Q: What does rev-vdW-DF2 give for HCOOH on the (111) surface of iridium precovered with 7.8 chlorine atoms per nm² (1.03 nm² cell) (remark: the search may have missed a lower arrangement of the layer)?
A: The maximum O–C bond distance in the adsorbate is 1.35 Å, the C-H bond length of the adsorbed species is 1.11 Å and the O-H bond length of the adsorbed species is 0.99 Å.